Computed values

At the RPBE at r2SCAN's lattice level, the O-N pair (O_N–N_O) in sinoite (Si2N2O) (charge state 0, C1 symmetry) shows a mean N–Si distance (defect N to 2 Si neighbours) of 1.624 Å and a mean O–Si distance (defect O to 2 Si neighbours) of 1.745 Å.
At the PBEsol at r2SCAN's lattice level, Sb on Si's site next to interstitial N in diamond cubic Si (Fd-3m) (charge 0, Cs symmetry) shows a ⟨d(N–Si)⟩ (defect N, 2 neighbors, 64-site cell, 1 k-point) of 1.732 Å.
At the HSE06 at r2SCAN's lattice level, N incorporated on the O sublattice in alpha-quartz SiO2 (charge state -1, C1 symmetry) shows a mean N–Si distance (defect N to 2 Si neighbours) of 1.612 Å.